Computed values

## Li2ZrF6 (P-31m)
HSE06 results
ε∞: 2.20
refractive index n: 1.48
optical anisotropy Δn: 0.009
electronic zero-frequency reflectivity R(0): 0.038
αel: 6.71 Å³ per formula unit

## RuAg2CaF8 (P2/m)
HSE06 results
ε∞: 2.81
refractive index n: 1.68
optical anisotropy Δn: 0.173
electronic zero-frequency reflectivity R(0): 0.064
αel: 15.6 Å³ per formula unit

## W2CuYO8 (P-1)
r2SCAN results
ε∞: 5.06
lattice contribution to the permittivity ε_latt: 12.1
refractive index n: 2.25
optical anisotropy Δn: 0.349
electronic zero-frequency reflectivity R(0): 0.148
αel: 21.2 Å³ per formula unit

## PdP2O6 (Pmna)
r2SCAN results
ε∞: 3.03
lattice contribution to the permittivity ε_latt: 1.74
refractive index n: 1.74
optical anisotropy Δn: 0.240
electronic zero-frequency reflectivity R(0): 0.073
αel: 11.8 Å³ per formula unit